| Crystal | Space group | System | Method | Result |
|---|---|---|---|---|
| trigonal GaIO6Pb | P312 | +0.5% biaxial strain parallel to (0001) | TASK | calculated band-gap energy 2.80 eV |
| half-Heusler AsCoTi | F-43m | - | DFT (PBEsol) | calculated band-gap energy 1.36 eV |
| β-NNbO | - | +0.5% biaxial strain parallel to (010) | r2SCAN meta-GGA | εs 29.8 |
| tetragonal AuPt5 | P4/mmm | -1.2% biaxial strain parallel to (001) | BEEF-vdW | lowest zone-center optical phonon frequency (negative if imaginary) 38.70 cm⁻¹ |